Calculated properties

Within r2SCAN, the (131) surface of SrSc3O5 [Cmcm] is found to have a surface energy γ of 1.02 J m-2.
AsIn4P3(010) [Pmn2_1] was studied in r2SCAN+rVV10, where its surface energy γ equals 0.70 J m-2.
CuMg2Zn3(11-23) [R-3m] was studied in r2SCAN, where its surface energy γ equals 1.18 J m-2.
Within r2SCAN, C5Lu2N10Th(110) [Pmmm] is found to have a surface energy γ of 0.58 J m-2.